Calculated properties

organosilicate glass (SiCOH) with one methyl group to three Si (modelled as Si30C10O55H30), one CH4 molecule, at one cell's bottleneck, centred 1.16 Å from the nearest atom of the undisturbed glass, closest contact H to H 2.15 Å / r2SCAN+rVV10 (remark: the glass is a bond-switching model) / hop length: 6.1 Å / maximum displacement of any glass atom between the initial and final states of the hop: 2.1 Å / diffusion barrier of that individual hop from its less stable site, with coarser settings: 0.27 eV / energy barrier for that single jump from its lower-energy side at coarser settings: 0.94 eV
vapor-phase elimination of atomic Cl from GaCl(NH3) to give Ga(NH3) / r2SCAN-D4//ωB97X-D3(BJ) (remark: not checked against measurements) / bond dissociation energy at 0 K: 4.80 eV
a-In–Ga–Zn–O with cation ratio In:Ga:Zn = 2:1:3, O atom (bonded to 2 In, 1 Ga and 1 Zn; 3.03 Å from the defect) at interstitial H (charge -1; as H on metal; nearest metals In at 1.8 Å, In at 2.5 Å, In at 2.9 Å, In at 3.2 Å and Zn at 3.3 Å) / HSE06 on r2SCAN geometries (remark: such values missed their lab check; a learned potential made the glass; usually not the lowest form at this charge) / ¹⁷O quadrupolar coupling constant C_Q: 2.55 MHz
SiGe (F-43m) with B on 3.7% of the Ge sites (8.7×10²⁰ cm⁻³), ordered alloy, periodic array of neutral dopants, at the undoped r2SCAN lattice, no spin-orbit coupling / r2SCAN (remark: the same calculation in HSE06 missed its lab check) / calculated hole-induced band gap change in the pristine host (jellium model, equal carrier density): 0.019 eV / conductivity effective mass of the undoped host with an equal hole concentration in jellium: 0.326 m0 / unscreened plasma energy of the undoped host at the same hole concentration with a jellium background: 1.92 eV
iron–ruthenium neutral-atom pair in isolation, pair energy minus the sum of the isolated-atom energies, lowest state found / scalar-relativistic ωB97M-V (remark: not checked against measurements) / V(r = 1.2 Å): 34.63 eV / V(r = 1.3 Å): 19.34 eV / V(r = 1.4 Å): 10.58 eV / V(r = 1.5 Å): 5.789 eV / V(r = 1.6 Å): 3.139 eV / V(r = 1.8 Å): 0.400 eV
the aqueous cleavage of the Si-Si bond of SiH2(OH)-SiH2SiH3 (a cluster model of silicon) by HF2⁻, 3 further explicit waters, etchant at 1 mol/L, associative path / B3LYP-D4/C-PCM (remark: this method missed its lab check) / Gibbs free energy increase at 25 °C between the two points that define the ωB97M-V barrier: 80.0 kJ mol⁻¹
β-Si3N4(0001) with a NH2 coverage of 6.0 nm⁻² and a NH coverage of 6.0 nm⁻², etch step (*N)SiF3 + HF(g) + NH3(g) → *NH + NH3(g) + SiF4(g) (HF breaking the last Si-N back bond, with NH3 as the proton's relay; once the site has reacted with 2 HF; the site also has a dative bond), 1.50 nm² slab cell / transition-state theory on r2SCAN+rVV10 (remark: this method missed its lab check on barriers; the reference surface relaxed to a lower form) / log10 of the surface reaction rate constant in s⁻¹ at 25 °C, from the adsorbed state: -1.7 / log10 of the surface reaction rate constant in s⁻¹ at 250 °C, from the adsorbed state: 4.3 / log10 of the surface reaction rate constant in s⁻¹ at 600 °C, from the adsorbed state: 7.4
AuAl2 (Fm-3m), interstitial F, most stable site, F taken from HF with release of H2 / RPBE on rescaled r2SCAN geometries (remark: not checked against measurements) / dissolution energy neglecting zero-point vibrations: 1.15 eV / zero-point-corrected dissolution energy (zero-point term from r²SCAN): 1.10 eV